First-principles data

cubic yttrium(III) oxide, F–Ca defect pair (F_O–Ca_Y), charge -1, spin 1/2, on the Y site with 6 O at a mean 2.28 Å, about C1 symmetry, nucleus: Y with 5 O at 2.23 to 2.35 Å and 1 F at 2.34 Å, with the most spin | DFT-HSE06 (remark: hardly checked against measurements for such a metal; the orbital term is left out, and may be large; the isotropic part lacks core polarization) | principal ⁸⁹Y hyperfine value (smallest in size) -31.6 MHz | principal ⁸⁹Y hyperfine value (middle in size) -32.7 MHz | principal ⁸⁹Y hyperfine value (largest in size) -42.3 MHz